When the MoF<sub>6</sub>* + SiCl<sub>3</sub>* → MoF<sub>5</sub>* + SiCl<sub>3</sub>F* step on the (110) surface of Mo<sub>5</sub>Si<sub>3</sub> with Si termination is calculated with rev-vdW-DF2 (remark: further bonds break past the saddle), the Mo-F distance in the transition state (breaking bond) is 3.90 Å, the F-Si distance in the transition state (forming bond) is 2.30 Å, the magnitude of the transition state's imaginary frequency (rigid slab) is 104 cm-1, the net Bader charge on the adsorbate in the transition state is -1.50 e and the zero-point correction to the forward barrier is -0.01 eV.